Calculated properties

formula; symmetry; case; theory; remark; result
Co3Zn; P4/mmm; (110) surface, 8.9 Å film; r²SCAN; -; E_surf 2.05 J m-2
NiSrSi2; -; slab cut parallel to the (11-20) plane, around 10 Å in thickness, indices relative to the ordered structure's axes, outermost Ni exchanged for Pd; HSEsol; doubtful; electronic density of states near the Fermi level (within about 0.2 eV) 0.263 states/eV per atom